Computed values

At the PBEsol level, tungsten molybdenum oxide (W₃MoO₁₂) (space group #107) (uniaxial strain ∥ [001]: +1.6%, transverse dimensions constant) (remark: doubtful) shows a hole mass (harmonic mean over directions) of 1.639 m_e.

According to PET-MAD-S 1.6 (machine-learned potential), wurtzite SiGe (uniaxial strain ∥ [11̄00]: -2.25%) has an energy relative to the unstrained cell of 4.601 meV/atom and a uniaxial stress, positive in tension of -3.031 GPa.

According to PBE, scandium gallium aluminum oxide (ScGa₂AlO₆) (space group #8) ((100) in-plane biaxial strain of -0.75%) has a calculated smallest direct gap of 2.830 eV.

According to GW (G₀W₀@PBEsol), cubic BaZrO3 (space group Pm-3m) (+0.75% uniaxial strain along [001]) has a calculated band gap of 4.69 eV. Measurements on unstrained BaZrO3 (cubic perovskite, Pm-3m) find a band gap of 5.3 eV.

According to PBE, aluminum niobium carbide (Al₄Nb₃C₆) (space group #166) has a density of 5.155 g/cm³, a mean distance to the nearest neighbour of 2.073 Å, a lattice constant a of 3.267 Å, a lattice constant c of 47.97 Å and a mean distance from the Nb site to its 6 nearest neighbours of 2.284 Å.

At the PET-OMAD-S (machine-learned potential) level, barium calcium hafnium oxide (Ba₂CaHf₃O₉) (space group #38) (uniaxial strain ∥ [100]: +1.2%) shows a volume of 14.2 Å³/atom.

At the PBE+D3(BJ) level, Se5Te (space group C2) (-3% biaxial strain in the (010) plane) shows a volume of 24.9 Å³/atom.

According to PBEsol, a 2D sheet of VOBr (uniaxial strain ε_xx = +2%, x ∥ shortest lattice vector) has a net moment of 0.67 μB/atom.